Calculated properties

crystal  functional  remark  top of the proposed energy profile, referenced to the individually adsorbed reactants [eV]
MoBr* + H* → Mo* + HBr* on Mo(321)  rev-vdW-DF2  this method missed its lab check; no saddle, and the path may rise further; the top lies below the separated reactants or products  1.88